Calculations on the (010) surface of HfZrIn2 (space group P21/m) (4.1 Å film) with GGA-PBEsol yield a work function φ of 4.1 eV.
With r²SCAN, we obtain for Ga substituting for Zn (site 1 of 3) in Mg2CdZn3O6 (space group P3m1) (8.33% Ga) a calculated widest band gap in the vicinity of the Fermi level of 1.603 eV and a calculated HOMO-LUMO gap of 0.000 eV.
With r²SCAN, we obtain for Hf4Ti2SiGeO16 (space group Pmmm) a directional harmonic mean hole mass ⟨1/m_h*⟩⁻¹ of 1.851 m0.
With GGA-PBEsol, we obtain for a neutral missing Sb atom (V(Sb)) in rhombohedral AlBNSb (space group R3m, No. 160) (28-atom cell) an average nearest-neighbor outward relaxation at the defect site of -0.564 Å and a maximum host-atom displacement Δr_max of 1.220 Å.
Calculations on a Ge dopant on a Si site (Ge(Si)) in monoclinic La2SiO5 (space group P2_1/c, No. 14) (1 in 4) with RPBE yield a calculated widest band gap in the vicinity of the Fermi level of 4.619 eV and a calculated HOMO-LUMO gap of 4.619 eV. Experiment gives La2SiO5 (P21/c) an optical gap of 4.94 eV (undoped, indirect-allowed Tauc plot, diffuse reflectance).
With GGA-PBEsol, we obtain for a N dopant on an O site (N(O)) in cubic SrTiO3 (space group Pm-3m, No. 221) (8.33% N) a M_tot per cell of 1 Bohr magnetons and a largest single-site spin moment (m_max) of 0.423 Bohr magnetons.
Calculations on monoclinic KH2P (space group P2_1/m, No. 11) with MACE-MPA-0+D3(BJ) (machine-learned potential) yield a bulk modulus of 22 GPa.
Calculations on a (10-10)-oriented trigonal Sn2PbS3 surface (space group P-3m1, No. 164) (14.5 Å film) with HSEsol yield a conduction band minimum below the vacuum level of 4.0 eV.